DFT-r2SCAN run on LiB6 (space group #221) finished: D_calc = 1.69 g/cm3, ΔE vs. competing phases = 176 meV/atom, DOS(EF) = 0.14 per eV per atom
Boltzmann equation in the hybrid HSE06, with Ge's mass set to 28.1 run on AlGeO3 (space group #162), temperature: 300, mass of: Ge, mass: 28.1 finished: relative coherence contribution to the lattice thermal conductivity at 300 K (BTE, HSE06, mass of one element modified) = 0.96 %, four-phonon scattering fraction for heat-carrying phonons at 300 K (BTE, HSE06, one element's mass changed) = 2.2 %, MFP above which phonons carry half of the heat at 300 K (HSE06 Boltzmann transport, mass of one element altered) = 198.5 nm, a-axis lattice thermal conductivity at 300 K (BTE, HSE06, atomic mass of one element modified) = 70.71 W/(m·K), κL along b at 300 K (BTE, HSE06, one element's mass modified) = 70.71 W/(m·K), κph parallel to c at 300 K from the Peierls–Boltzmann equation at the HSE06 level, with one element assigned a different mass = 34.05 W/(m·K)